First-principles data

At the PBE+D3(BJ) level, titanium tin telluride (TiSnTe₄) (P2/m) (under uniaxial strain of +2% in the [010] direction, other dimensions fixed) shows a density of states within about 0.2 eV of the Fermi level of 0.555 states/eV per atom, an energy relative to the unstrained cell of 2.597 meV/atom and a uniaxial stress, positive in tension of 1.454 GPa.
At the LDA level, α-OSn (P4/nmm) shows a density of states within about 0.2 eV of the Fermi level of 0.053 states/eV per atom and an energy relative to the Cmc21 structure of -145.1 meV/atom.
According to LDA, O₂SeZnZr (P4/mmm) has a density of states within about 0.2 eV of the Fermi level of 0.261 states/eV per atom.
According to LDA, barium tantalum iridium oxide (Ba₂TaIrO₆) (P4/mmm) ((001) biaxial strain, ε = +3%) has a density of states within about 0.2 eV of the Fermi level of 0.384 states/eV per atom, an energy relative to the unstrained cell of 31.05 meV/atom and a mean in-plane stress, positive in tension of 11.55 GPa.